rutile GeO<sub>2</sub>, Tc substitutional on Ge (Tc<sub>Ge</sub>), charge 0, spin 3/2, about D2h symmetry, nucleus: Ge with 6 O at 1.86 to 1.92 Å, 2.92 Å from the atom with the most spin, mean of 2 alike
functional: HSE06
remark: the isotropic part lacks core polarization
germanium-73 hyperfine tensor eigenvalue closest to zero: -9.86 MHz
germanium-73 hyperfine tensor eigenvalue with the middle absolute value: -9.89 MHz
⁷³Ge A-tensor eigenvalue of largest magnitude: -10.6 MHz